Calculated properties

According to RPBE, NbP (P63/mmc) (started as wurtzite) has a relative energy vs. the I41md polymorph of 418.1 meV per atom.